| compound | system | method | remark | result |
|---|---|---|---|---|
| amorphous Al₂O₃ film surface with an areal OH density of 7.2/nm² | MoF6 adsorbed on a full inhibitor layer of (dimethylamino)trimethylsilane (bound by SiMe3(NMe2) + H* → SiC3H9* + C2H7N; 2.7 per nm²), 1.11 nm² cell | r2SCAN+rVV10 | not checked against measurements; one patch of a glass that a learned potential made; the slab has a lower form | non-dissociative adsorption energy (negative if bound) -0.54 eV |
| gaseous ZnH(iPr) | name: hydrido(isopropyl)zinc | binary-encounter-Bethe (BEB) theory on Hartree-Fock orbitals with an ωB97M-V threshold | not checked against measurements | ⟨σ_ion v⟩ for Maxwellian electrons at kT_e = 2 eV 3.3e-16 m³/s; ⟨σ_ion v⟩ for Maxwellian electrons at kT_e = 3 eV 2.5e-15 m³/s; ⟨σ_ion v⟩ for Maxwellian electrons at kT_e = 5 eV 1.6e-14 m³/s; ⟨σ_ion v⟩ for Maxwellian electrons at kT_e = 10 eV 8e-14 m³/s |
| zinc- and zirconium-codoped wurtzite AlN, with 8.33% and 8.33% of cation sites occupied, respectively | (0001) film at 0% biaxial strain, one quasi-random Al40Zn4Zr4N48 cell | r²SCAN | not checked against measurements | vL along c at constant D 9.64 km s⁻¹ |
| H interstitial in amorphous In-Ga-O (In:Ga = 1:2) | Fermi level at the conduction band minimum, against ½H2 | r²SCAN | a learned potential made the glass; the activation energy is too high, to judge by measurements | std. dev. over samples of the combined lowest formation energy and long-range migration barrier, charge +1 0.07 eV |